Computed values

aminated (001) facet of monoclinic HfO$_{2}$ with bridge sites occupied by NH$_{2}$ at 3.8 groups/nm² and OH at 3.8 groups/nm², Mo(CO)6 adsorbed, surface cell area 1.06 nm² | r2SCAN+rVV10 (remark: the slab has a lower form) | shortest distance from the molecule's O to the surface's Hf: 3.01 Å | Bader net charge of the adsorbate: -0.03 e